First-principles data

| Compound | Space group | Functional | Mean density of states in a window of roughly ±0.4 eV centred on E_F [states/eV per atom] |
|---|---|---|---|
| Ca2Rh4InGa3 | P-4m2 | r²SCAN+SOC | 0.385 |